Simulation summary

tetragonal In3Sn (I4/mmm) by PET-OMAD-S (machine-learned potential) → arithmetic mean of the Voigt and Reuss shear moduli 6.11 GPa, polycrystalline Young's modulus (Hill) 17.50 GPa, stiffness matrix element C11 46.03 GPa, stiffness matrix element C12 41.47 GPa, stiffness matrix element C13 42.98 GPa, stiffness matrix element C33 45.54 GPa
orthorhombic Ti2N2O (Cmc2_1) by PBE → arithmetic mean of the Voigt and Reuss shear moduli 29.59 GPa, polycrystalline Young's modulus (Hill) 80.85 GPa, Voigt-Reuss-Hill Poisson ratio ν_VRH 0.366, longitudinal sound speed in the polycrystalline material 7.097 km/s, polycrystalline shear wave velocity 3.260 km/s
GaB2Al3N6 (P31m) by PET-MAD-S 1.6 (machine-learned potential) → arithmetic mean of the Voigt and Reuss shear moduli 151.1 GPa, polycrystalline Young's modulus (Hill) 377.3 GPa, maximum phonon frequency at Γ (simulation cell) 947.2 1/cm, alloy formation enthalpy from the P3m1 parent compounds GaAlN2 and BAlN2 -39.24 meV atom⁻¹, Voigt-Reuss-Hill Poisson ratio ν_VRH 0.248, theoretical Vickers hardness (Hv, empirical model) 22.82 GPa
orthorhombic TiWAl4 (Amm2) by PET-OMat-S (machine-learned potential) → arithmetic mean of the Voigt and Reuss shear moduli 65.07 GPa, polycrystalline Young's modulus (Hill) 166.2 GPa
CsKBr2 (R-3m) by PET-MAD-S 1.6+D3(BJ) (machine-learned potential) → arithmetic mean of the Voigt and Reuss shear moduli 7.51 GPa, polycrystalline Young's modulus (Hill) 19.05 GPa, stiffness matrix element C11 22.30 GPa, stiffness matrix element C12 6.36 GPa, stiffness matrix element C13 11.23 GPa, stiffness matrix element C33 21.86 GPa
rhombohedral Na2MnTa3O8 (R3m) by PET-OMat-S (machine-learned potential) → arithmetic mean of the Voigt and Reuss shear moduli 33.18 GPa, polycrystalline Young's modulus (Hill) 90.71 GPa, stiffness matrix element C11 174.1 GPa, stiffness matrix element C12 118.2 GPa, stiffness matrix element C13 67.21 GPa, stiffness matrix element C33 176.6 GPa
tetragonal InGa2Sb3 (I-4m2) by LDA (remark: doubtful) → arithmetic mean of the Voigt and Reuss shear moduli 26.03 GPa, polycrystalline Young's modulus (Hill) 66.96 GPa, stiffness matrix element C11 88.05 GPa, stiffness matrix element C12 28.68 GPa, stiffness matrix element C13 39.32 GPa, stiffness matrix element C33 78.80 GPa
rhombohedral ZnHfO3 (R3c) by MACE-MPA-0+D3(BJ) (machine-learned potential) → arithmetic mean of the Voigt and Reuss shear moduli 78.66 GPa, polycrystalline Young's modulus (Hill) 195.5 GPa, stiffness matrix element C11 235.4 GPa, stiffness matrix element C12 72.02 GPa, stiffness matrix element C13 75.18 GPa, stiffness matrix element C33 225.0 GPa